Computed values

wurtzite AlN doped with Si (6.25% of cation sites), charge-compensated by cation vacancies (2.08% of cation sites) ((0001) film at +2% biaxial strain, one quasi-random Al44Si3N48 cell) was studied in r²SCAN+rVV10, where its effective coordination number of Al equals 4.0, its mean bond length of Al equals 1.904 Å, its effective coordination number of Si equals 3.9, its mean bond length of Si equals 1.779 Å, its effective coordination number of N equals 3.9 and its mean bond length of N equals 1.893 Å.

Within r²SCAN+rVV10, non-polar orthorhombic (Pbcn) HfO2 with Al on 6.25% of the cation sites and Ta on 6.25% of the cation sites (stress-free, one quasi-random Hf28Al2Ta2O64 cell) is found to have an effective coordination number of Al of 5.9, a mean bond length of Al of 1.954 Å, an effective coordination number of Hf of 5.8, a mean bond length of Hf of 2.077 Å, an effective coordination number of Ta of 5.8 and a mean bond length of Ta of 1.983 Å.

Within r²SCAN+rVV10, wz-AlN:Mg,Ta with 25% Mg and 12.5% Ta as percentages of all cation sites ((0001) film at -1% biaxial strain, one quasi-random Al30Mg12Ta6N48 cell) is found to have an effective coordination number of Al of 3.9, a mean bond length of Al of 1.889 Å, an effective coordination number of Ta of 3.9, a mean bond length of Ta of 1.942 Å, an effective coordination number of Mg of 3.9 and a mean bond length of Mg of 2.033 Å.

the antipolar Pbca phase of HfO₂ with Al substituted on 6.25% of the cation sites and 1.56% of the O sites vacant for charge compensation (clamped to the polar phase's (111) plane at 0% biaxial strain, in its own lowest orientation, one quasi-random Hf30Al2O63 cell) was studied in r²SCAN+rVV10, where its effective coordination number of Al equals 5.7, its mean bond length of Al equals 1.961 Å, its effective coordination number of Hf equals 6.7, its mean bond length of Hf equals 2.126 Å, its effective coordination number of O equals 3.4 and its mean bond length of O equals 2.113 Å.

rock salt Al0.67Sc0.33N with Zn on 4.17% of the cation sites and Ti on 4.17% of the cation sites (stress-free, one quasi-random Al28Sc16Ti2Zn2N48 cell) was studied in r²SCAN+rVV10, where its effective coordination number of Al equals 5.8, its mean bond length of Al equals 2.072 Å, its effective coordination number of Sc equals 5.9, its mean bond length of Sc equals 2.165 Å, its effective coordination number of Zn equals 5.8 and its mean bond length of Zn equals 2.179 Å.

Within r²SCAN+rVV10, layered hexagonal AlN alloyed with Mg and Ta (16.7% and 8.33% of the cation sublattice, respectively), flat layers imposed (clamped to the wurtzite phase's (0001) plane at -2% biaxial strain, one quasi-random Al36Mg8Ta4N48 cell) is found to have an effective coordination number of Al of 3.3, a mean bond length of Al of 1.793 Å, an effective coordination number of Mg of 3.7, a mean bond length of Mg of 1.928 Å, an effective coordination number of Ta of 3.8 and a mean bond length of Ta of 1.913 Å.

antipolar orthorhombic (Pbca) Hf0.5Zr0.5O2 with Al on 12.5% of the cation sites, Ge on 6.25% of the cation sites and compensating vacancies on 3.12% of the O sites (stress-free, one quasi-random Hf13Zr13Al4Ge2O62 cell) was studied in r²SCAN+rVV10, where its effective coordination number of Al equals 5.2, its mean bond length of Al equals 1.910 Å, its effective coordination number of Hf equals 6.5, its mean bond length of Hf equals 2.124 Å, its effective coordination number of Zr equals 6.5 and its mean bond length of Zr equals 2.132 Å.

wz-AlN:Ca,Si with 16.7% Ca and 16.7% Si as percentages of all cation sites ((0001) film at +3% biaxial strain, one quasi-random Al32Ca8Si8N48 cell) was studied in r²SCAN+rVV10, where its effective coordination number of Al equals 3.8, its mean bond length of Al equals 1.917 Å, its effective coordination number of Ca equals 4.2, its mean bond length of Ca equals 2.290 Å, its effective coordination number of Si equals 3.8 and its mean bond length of Si equals 1.789 Å.

Within r²SCAN+rVV10, Lu-doped wurtzite AlN with Lu on 16.7% of cation sites ((0001) film at -2% biaxial strain, one quasi-random Al40Lu8N48 cell) is found to have an effective coordination number of Al of 4.0, a mean bond length of Al of 1.887 Å, an effective coordination number of Lu of 4.0, a mean bond length of Lu of 2.131 Å, an effective coordination number of N of 3.8 and a mean bond length of N of 1.905 Å.

zinc-blende-type AlN alloyed with Mg and Mo at cation fractions of 25% and 8.33%, respectively (stress-free, one quasi-random Al32Mg12Mo4N48 cell) was studied in r²SCAN+rVV10, where its effective coordination number of Al equals 3.8, its mean bond length of Al equals 1.893 Å, its effective coordination number of Mg equals 3.8, its mean bond length of Mg equals 2.045 Å, its effective coordination number of Mo equals 4.0 and its mean bond length of Mo equals 1.864 Å.

Within r²SCAN+rVV10, wurtzite AlN with Sc on 25% of the cation sites, with the dopants confined to every second basal plane (stress-free, Al36Sc12N48 cell) is found to have an effective coordination number of Al of 4.0, a mean bond length of Al of 1.909 Å, an effective coordination number of Sc of 3.9, a mean bond length of Sc of 2.045 Å, an effective coordination number of N of 3.9 and a mean bond length of N of 1.933 Å.

Within r²SCAN+rVV10, monoclinic (P21/c) ZrO2 with Al on 6.25% of the cation sites, compensating vacancies on 1.56% of the O sites and uncompensated vacancies on 1.56% of the O sites (stress-free, one quasi-random Zr30Al2O62 cell) is found to have an effective coordination number of Al of 5.2, a mean bond length of Al of 1.916 Å, an effective coordination number of Zr of 6.4, a mean bond length of Zr of 2.133 Å, an effective coordination number of O of 3.3 and a mean bond length of O of 2.117 Å.

Zn,O-codoped wurtzite AlN with 8.33% of the cation sites occupied by Zn and 8.33% of the anion sites by O (stress-free, one quasi-random Al44Zn4N44O4 cell) was studied in r²SCAN+rVV10, where its effective coordination number of Al equals 4.0, its mean bond length of Al equals 1.883 Å, its effective coordination number of Zn equals 3.7, its mean bond length of Zn equals 2.003 Å, its effective coordination number of N equals 4.0 and its mean bond length of N equals 1.888 Å.

a zb-AlN supercell whose cation sublattice is 4.17% titanium and whose anion sublattice is 4.17% carbon (stress-free, one quasi-random Al46Ti2C2N46 cell) was studied in r²SCAN+rVV10, where its effective coordination number of Al equals 4.0, its mean bond length of Al equals 1.896 Å, its effective coordination number of Ti equals 4.0, its mean bond length of Ti equals 1.938 Å, its effective coordination number of C equals 4.0 and its mean bond length of C equals 1.933 Å.

Within r²SCAN+rVV10, layered hexagonal AlN alloyed with Zn and Zr (16.7% and 16.7% of the cation sublattice, respectively), flat layers imposed (stress-free, one quasi-random Al32Zn8Zr8N48 cell) is found to have an effective coordination number of Al of 4.3, a mean bond length of Al of 1.953 Å, an effective coordination number of Zn of 4.4, a mean bond length of Zn of 2.080 Å, an effective coordination number of Zr of 4.7 and a mean bond length of Zr of 2.100 Å.

Within r²SCAN+rVV10, boron-doped AlN, hexagonal BN-like polymorph with planarity enforced, 16.7% cation-site doping (clamped to the wurtzite phase's (0001) plane at +1% biaxial strain, one quasi-random Al40B8N48 cell) is found to have an effective coordination number of Al of 3.6, a mean bond length of Al of 1.845 Å, an effective coordination number of B of 2.9, a mean bond length of B of 1.507 Å, an effective coordination number of N of 2.9 and a mean bond length of N of 1.725 Å.